Simulation summary

With CCSD(T) with measured sublimation enthalpies, we obtain for the reaction 2/3 Al(CH3)3(g) + MoO2Br2(g) → Mo(s) + 2/3 AlBr3(g) + 2 CO(g) + 3 H2(g) a reaction enthalpy at 298 K of 0.51 eV.